Computed values

When SnPb₂I₆ (space group R-3m, #166) is calculated with HSE06, the calculated lowest direct bandgap is 2.644 eV.
We ran HSE06 on Al₆BAs₇ (space group R3m, #160) (with the lattice vectors of Al₆BP₇) and found that its calculated lowest direct bandgap is 1.458 eV.
When SbVO₄ (space group Cmc2₁, #36) (with the lattice vectors of SbNbO₄) is calculated with HSE06, the calculated lowest direct bandgap is 3.351 eV.
When ZnPb₃STe₃ (space group R3m, #160) (with the lattice vectors of Cd₃ZnSTe₃) is calculated with r2SCANh (remark: doubtful: a control may not isolate what it is meant to, or may not be quite as described), the calculated lowest direct bandgap is 1.115 eV and the median energy of optical excitations is 2.953 eV.